First-principles data

Compound  System  Theory  Remark  Core-level Al 2p3/2 binding-energy shift (relative to the substrate's own line) [eV]  Initial-state part of the Al 2p3/2 shift (relative to the substrate's own line) [eV]  Final-state (screening) part of the Al 2p3/2 shift (relative to the substrate's own line) [eV]
fluorinated α-Al2O3(0001), with 5.1 terminal F and 5.1 bridging F per nm²  surface Al atom (bonded to 5 O and F; 3.2 Å below the surface's top heavy atom; one of 14 alike)  r2SCAN ΔSCF on r2SCAN+rVV10 geometries  its lab check passed, but had no case like this  -0.13  -0.31  0.18